{"formula": "IrRuSi₂", "case": "(110) film, about 15 Å thick, with Ni for the outermost Ru", "xc": "rev-vdW-DF2", "work function Φ [eV]": 5.08}
{"formula": "hexagonal lanthana(0001) surface", "case": "12.1 Å film", "xc": "GGA-PBE", "calculated band-gap energy [eV]": 4.11, "measured": "bulk La2O3 (P-3m1): band gap = 5.5 eV"}